Computed values

| Compound | Space group | Case | Theory | Remark | Result |
|---|---|---|---|---|---|
| Pb<sub>2</sub>ScBiSn<sub>2</sub>O<sub>9</sub> | Cmmm | using the Ba<sub>2</sub>ScBiSn<sub>2</sub>O<sub>9</sub> cell parameters | HSE06 | - | strong-absorption onset (α = 10 μm⁻¹) 3.738 eV; reflectance at 589 nm 18.66 %; refractive index at 589 nm 2.521; imaginary part of the refractive index at 589 nm 0.000; refractive index at 193 nm 2.310; imaginary part of the refractive index at 193 nm 1.518 |
| ScAlSb<sub>2</sub> | P6<sub>3</sub>mc | - | HSE06+D3(BJ) | - | calculated smallest valence-to-conduction band gap at the same k-point 1.202 eV |
| NaMg<sub>2</sub>InSe<sub>4</sub> | I-42m | - | PBEsol | - | calculated bandgap energy 1.94 eV |
| Ru<sub>2</sub>Al<sub>3</sub> | I4/mmm | at 7.5 GPa | BEEF-vdW | - | V/N 13.3 Å³/atom |
| MgNa<sub>2</sub>SnS<sub>4</sub> | I-4 | - | r2SCAN | - | electron effective mass m* 0.39 mₑ |
| PdPtTi<sub>2</sub> | Pm | - | EAM (force field) | doubtful | V/N 16.4 Å³/atom |
| SbAlP<sub>2</sub> | P-4m2 | at 2 GPa | LDA | - | density of states within about 0.2 eV of the Fermi energy 0.383 states/eV per atom; mean carrier speed at the Fermi energy 5.428 10⁵ m/s |
| W<sub>3</sub>Pt | Pm-3n | +2% biaxial strain in (001), no Poisson relaxation | HSE06 | - | density of states within about 0.2 eV of the Fermi energy 0.707 states/eV per atom |
| MgSn<sub>2</sub>P<sub>2</sub> | R-3m | - | PET-MAD-S 1.6 (machine-learned potential) | - | heat of formation -0.27 eV/atom |
| MgB<sub>2</sub>Se<sub>4</sub> | I4/m | - | PBEsol | - | C13 9.95 GPa; C33 142.2 GPa; C44 13.93 GPa; Hill-averaged Poisson ratio 0.237; longitudinal wave speed c<sub>L</sub> in a polycrystal 3.855 km s⁻¹; isotropic aggregate V<sub>S</sub> 2.264 km s⁻¹ |
| Sr<sub>4</sub>PBiS | I4mm | - | HSE06 | - | V/N 35.3 Å³/atom |
| TaRh | P4/nmm | - | PBEsol+DMFT | - | largest long-lived d-shell local moment in the paramagnetic state 0.085 Bohr magnetons; largest instantaneous d-shell moment m<sub>inst</sub> 1.244 Bohr magnetons; quasiparticle mass enhancement 1.071 |
| In<sub>3</sub>GaSb<sub>4</sub> | P4/mmm | - | r2SCAN | - | theoretical density 6.877 g/cm3; mean nearest-neighbour distance 2.946 Å; unit-cell edge length a 4.264 Å; unit cell dimension c 11.97 Å; mean distance between the gallium site and the 6 closest atoms 2.966 Å |
| Ca<sub>6</sub>SO<sub>2</sub>I<sub>6</sub> | P-31m | - | LDA | doubtful: it includes the strain energy of another functional's geometry | heat of formation -2.20 eV/atom |
| Ba3Ge2Si2 | Immm | at 1.5 GPa | r2SCAN | - | density of states within about 0.2 eV of the Fermi energy 0.491 states/eV per atom |
| HfSn4S8Se2 | C2/m | +3% biaxial strain in the (001) plane | HSE06+D3(BJ) | - | calculated bandgap energy 1.52 eV |